PbCdSnTe$_3$ (Imm2), (100) surface, 4.4 Å thick film
functional: HSEsol+SOC
remark: doubtful: the k-points may have missed a band edge, or a crossing of bands
theoretical band gap: 1.22 eV

BaSn$_2$O$_3$ (C2/c), (110) surface, 5.0 Å thick film
functional: hybrid DFT (HSE06)
theoretical band gap: 2.53 eV